Calculated properties

rev-vdW-DF2//r²SCAN+rVV10 predicts that the reaction Si3H8(g) → Si3H7* + H* (dissociative adsorption) at the two atoms of one dimer (bare Ge and bare Ge) on clean Ge(001)-2×1 (2.56 nm² cell) (remark: not checked against measurements) has an adsorption energy before reaction, E(adsorbed) − E(separated) of -0.63 eV and an E(product) − E(separated reactants) of -1.53 eV.

ωB97M-V//r²SCAN+rVV10 gives the reaction O-H* + AlMe3 → O-AlMe2* + CH4 (first ligand exchange) on dried amorphous SiO2, with strained, exposed Si and 1.4 free OH per nm² (1.45 nm² cell) (remark: not checked against measurements; one patch of a glass that a learned potential made) an adsorption energy before reaction, E(adsorbed) − E(separated) of -1.04 eV, a reaction energy from separated reactants to separated products of -2.33 eV, a ΔE_rxn from the separated reactants to the adsorbed products, prior to desorption of -2.44 eV and a product desorption energy of 0.11 eV.

ωB97M-V//r²SCAN+rVV10 predicts that the etch step CH3F(g) → CH3 (on 1 P) + F (on 1 In) (CH3F breaking its C-F bond) on pristine InP(110) surface (1.47 nm² cell) (remark: not checked against measurements) has an E_ads of the reactant prior to reaction (more negative = stronger binding) of -0.51 eV and an energy of the product relative to the separated reactants of -1.57 eV.

RPBE//r²SCAN+rVV10 predicts that the etch step *In + *OH + HF(g) → *In-F + H2O(g) (HF turning OH into H2O; once the site has reacted with 1 HF) on In2O3(111) (bixbyite, Ia-3, clean surface) (1.78 nm² cell) (remark: not checked against measurements) has an E_ads = E(surface + reactant) − E(surface) − E(reactant) of -0.61 eV, a reaction energy from separated reactants to separated products of -0.25 eV, a ΔE (separated reactants → adsorbed products) of -0.04 eV and a desorption energy of the gas-phase product of -0.21 eV.

RPBE//r²SCAN+rVV10 gives the reaction O-SiH2(NHtBu)* + H2O → O-SiH2(OH)* + tBuNH2 (co-reactant's ligand exchange; following O-H* + SiH2(NHtBu)2 → O-SiH2(NHtBu)* + tBuNH2; the grafted Si is bonded to one O of the surface) on hydroxylated α-Al2O3(0001) surface bearing 15.3 bridging OH per nm² (1.37 nm² cell) (remark: not checked against measurements) an E(pre-reaction complex) − E(surface) − E(gas-phase reactant) of -0.26 eV, a reaction energy from separated reactants to separated products of -0.66 eV, a reaction energy from separated reactants to separated products at the most favorable site found of -0.79 eV, an energy of the adsorbed products relative to the separated reactants, prior to desorption of -0.54 eV and a gaseous product desorption energy of -0.12 eV.

HSE06-D3(BJ)//r²SCAN+rVV10 with a ωB97M-V cluster correction gives the etch step (*Si)2(*SiH)Si(OCH3) + HCl(g) → (*Si)2SiCl(OCH3) + *SiH2 (HCl breaking the Si-Si dimer bond) on (100) silicon with a 2×1 dimer reconstruction and every dimer atom singly H-terminated (1.18 nm² cell) (remark: not checked against measurements) an E_ads = E(surface + reactant) − E(surface) − E(reactant) of -0.32 eV and an energy change on forming the product from the separated reactants of -1.12 eV.

rev-vdW-DF2//r²SCAN+rVV10 gives the etch step (*N)2(*NH)Si(OH) + H2O(g) → (*N)2Si(OH)2···*NH2 (H2O adding across the Si-N back bond (to *NH), with a neighbouring group of the surface as the proton's relay) on NH2/NH-terminated a-Si3N4 (4.3 NH2 nm⁻², 4.3 NH nm⁻²) (at the Si that starts bonded to O at 1.64, N at 1.71, N at 1.79 and N at 1.86 Å, 1.16 nm² cell) (remark: not checked against measurements; one patch of a glass that a learned potential made; one site of one small amorphous model; the surface is metastable, as it has a lower form) an E_ads = E(surface + reactant) − E(surface) − E(reactant) of -0.71 eV.

rev-vdW-DF2//r²SCAN+rVV10 predicts that the etch step *Ga + *AsH2 + HBr(g) → *Ga-Br + AsH3(g) (HBr turning AsH2 into AsH3; once the site has reacted with 2 HBr) on clean GaAs(110) (1.35 nm² cell) (remark: not checked against measurements) has an E_ads = E(surface + reactant) − E(surface) − E(reactant) of -0.65 eV, a reaction energy from separated reactants to separated products of -0.21 eV, a reaction energy from separated reactants to separated products at the most favorable site found of -0.59 eV and a ΔE (separated reactants → adsorbed products) of -1.05 eV.